When the sodium interstitial (Na_i) in stibnite antimony trisulfide (Pnma) is calculated with DD-RSH-CAM (remark: the carriers may be the host's own; a lower state may be missing; a further charge may be stable; this method missed its lab check), the only stable charge state q is 1 e.
We ran r2SCAN+rVV10 on H2 on bare TiN(111) (Ti termination) (coverage 1.08 per nm², intact) (remark: the slab's magnetism is unchecked; the slab's magnetism is probably much exaggerated; at best metastable, as a reacted form is lower in r2SCAN+rVV10) and found that its surface preparation energy (distortion to the adsorption geometry) is 0.01 eV, its adsorbate distortion energy is 0.20 eV, its interaction energy between the deformed adsorbate and the deformed surface is -0.71 eV, its adsorption energy contribution from nonlocal vdW correlation is -0.06 eV, its ΔZPVE upon adsorption is 0.08 eV and its highest harmonic wavenumber of the adsorbate is 2560 1/cm.
We ran r2SCAN on an O atom (bonded to 1 Ga and 3 Zn; 3.71 Å from the defect) at interstitial H (charge +1; as a hydroxyl; nearest metals Ga at 2.3 Å, Zn at 2.4 Å, Zn at 2.4 Å, Ga at 2.7 Å and Zn at 2.7 Å) in amorphous oxide with a metal composition of In:Ga:Zn = 1:3:2 (remark: not checked against measurements; a learned potential made the glass; without the cell's charged background, about 0.2 eV higher per unit of positive charge; with the core hole its sign may differ) and found that its initial-state O 1s core-level binding energy shift relative to the O average in the defect-free film is 0.57 eV and its change in the atom's initial-state O 1s binding energy on introducing the defect is 0.16 eV.
We ran PBEsol on the band of the symmetric C-H stretch of CH3 bonded to Si (one mode per cell) at the reacting site before the step F* + SiMe3* → SiMe3F (earlier: SiMe3F dissociates at its bond to F) on bare (110)-oriented Mo (1.1 nm² cell) and found that its mean bond distance of the stretching bonds is 1.104 Å.
When HfO2 + 18.8 at.% Eu (cation basis), orthorhombic Pbca, antipolar, with 4.69% of O sites empty to balance the dopant charge (stress-free, one quasi-random Hf26Eu6O61 cell) is calculated with HSE06 on r2SCAN+rVV10 geometries (remark: not checked against measurements; the polar phase is strongly distorted; a more distorted form of the stress-free polar phase is lower; a more distorted form of the stress-free antipolar phase is lower), the E − E_Pca2_1 is -21.6 meV per formula unit.
When rutile TiO2 with 1 Bi for Ti and 1 interstitial H in 16 formula units (lowest arrangement found, stress-free, space group P1, the ideal rutile cell's axes a ≤ b, single domain at 0 K and fixed strain) is calculated with PBEsol (remark: the same calculation in r2SCAN+rVV10 missed its lab check; the rutile cell can't hold a distortion that may lower it; functionals disagree on how polar it is; the cell is polar, so this may be a frozen ferroelectric's response; undoped rutile TiO2 comes out much too soft), the differential permittivity along c averaged over fields from −1 to +1 MV/cm is 355, the field-induced polarisation along c at 1 MV/cm, stiffer sense is 22.75 μC/cm², the energy storage density at 1 MV/cm in the stiffer direction along the c axis is 8.17 J/cm³, the induced dipole moment per unit volume at 1 MV/cm along +c or −c, whichever is dielectrically softer is 39.99 μC/cm² and the stored energy density W at E = 1 MV/cm (E ∥ c, softer sense) is 14.17 J/cm³.
When interstitial Ag in Aurivillius-phase SrBi2Ta2O9 (Cmc21) is calculated with r2SCAN with HSE06 band edges (remark: a lower state may be missing; a charge may not be stable), the zero-phonon line for electron capture in charge state +2 is 2.55 eV, the relaxation energy E_rel (electron capture, initial charge +2) is 1.15 eV, the mean phonon energy of the q → q − 1 electron-capture transition with q = +2 is 51 meV, the classical electron capture barrier for charge state +2 is 0.42 eV and the full width at half maximum of the emission band at 300 K for electron capture at charge +2 is 0.66 eV.
We ran r2SCAN on O migration by the interstitial mechanism in Re (P63/mmc) (at the highest saddle for diffusion along [001], O next to 3 Re) (remark: rough, from a coarse k-mesh) and found that its defect relaxation volume is 9.8 Å^3.
We ran harmonic transition-state theory on rev-vdW-DF2 on the elementary step *CH3CH2CH2CH → *CH3CH2CH2C + *H on tetragonal-phase MoSi2(110) with mixed Mo/Si termination (remark: this method missed its lab check on barriers) and found that its log₁₀ of the forward rate constant kf (s⁻¹) at 200 °C is 11.5, its log₁₀ of the forward rate constant kf (s⁻¹) at 300 °C is 11.8, its log₁₀ of the forward rate constant kf (s⁻¹) at 400 °C is 12.0 and its log10(k_rev/s⁻¹) at 300 °C, per site at unit coverages is 6.9.
We ran r2SCAN on an O atom (bonded to 2 In and 2 Zn; 3.42 Å from the defect) at an O vacancy holding two H (charge +2; as one H on metal and a hydroxyl; the missing O was bonded to 1 In and 2 Zn; nearest metals Zn at 1.7 Å, In at 2.1 Å, Zn at 2.5 Å, In at 3.4 Å and In at 3.5 Å) in amorphous In-Zn-O with In:Zn = 2:1 (remark: such values missed their lab check; a learned potential made the glass; the sign means little, as η is near 1) and found that its electric quadrupole coupling constant C_Q of the O-17 nucleus is 3.28 MHz and its EFG asymmetry parameter η is 0.95.
When N(CH3)2-precovered (3.9 nm⁻²), Si-terminated NbSi2(10-12) with adsorbed Si3H8 (1.53 nm² cell) is calculated with RPBE//rev-vdW-DF2 (remark: the same calculation in rev-vdW-DF2 missed its lab check on clean surfaces; an adsorbed state may be short-lived; it may split as it lands; it binds differently on the clean surface), the adsorption energy relative to that on the clean surface (positive = destabilized) is 0.56 eV.
We ran r2SCAN on r2SCAN+rVV10 geometries on Y in place of Hf paired with a vacancy of O at the 180° domain wall on (110) in polar orthorhombic (Pca21) Hf0.5Zr0.5O2 (with the tetragonal pattern reversed and the polar layers in register, cations ordered in planes that alternate along c, charge +1, defect at (0, 0, 0) and (0.25, -0.25, 0.25) of the non-polar parent's cell, 3-fold O site, one defect per 74 Å² of wall) (remark: not checked against measurements; uncorrected for its images' field, which can attract the wall) and found that its defect binding energy at the domain wall, where positive values favour binding is 1.016 eV and its defect energy offset between the two domains, magnitude is 0.000 eV.